Crystal, System, Functional, Remark, Mean bond length from Cu to the ligand's phenolic O [Å], Average Cu–O distance to the coordinated water molecules [angstrom], Number of hydrogen bonds accepted from the solute by outer-shell water molecules, Number of H-bonds accepted from outer-shell waters
[Cu(C6H4O2)(H2O)2] species in an aqueous medium, "tetrahedral, doublet, ligand bound by 2 phenolic O; ligand, in any protonation state: catecholate", B3LYP-D4/C-PCM with 12 explicit outer waters, "a ligand is largely a radical, so the oxidation state is only formal", 1.940, 2.000, 4, 6